LDA gives BeCdZn2Te4 in Cm, #8 (remark: doubtful: it includes the strain energy of another functional's geometry) an energy of mixing from BeZnTe2 and CdZnTe2 in the Cm structure of 21.47 meV/atom.